{"compound": "C9H4Cl3IO", "space_group": "#2", "system": "P = 1.5 GPa", "method": "HSE06+D3(BJ)", "calculated band gap [eV]": 4.24}
{"compound": "GaMgN3Si", "space_group": "#9", "method": "DD-r²SCANH", "calculated band gap [eV]": 5.68}